First-principles data

Zn2TeS (space group I-42d) / hybrid DFT (HSE06) / volume 24.1 Å³ per atom
PuPd8 (space group I4/mmm) / DFT (r2SCAN) / energy of formation -0.38 eV per atom
La3GaTe6 (space group Cmc21) / r2SCAN+rVV10 / shear modulus 18 GPa / Young's modulus 46 GPa
Bi5Se5S2 (space group C2/m) / r2SCAN+rVV10 / bulk modulus 40 GPa